HfTi2Se6, sheet, -1.2% uniaxial strain in its plane, at right angles to a shortest lattice vector | TPSS | work function 5.24 eV
TaBiSr2O6 [P4/mmm] | PBEsol | volume 15.2 Å³/atom